According to DFT (r2SCAN), La3Au8Ge3 (space group C2/m) has a resistivity times mean free path along worst axis of 30.8 ×10⁻¹⁶ Ω m².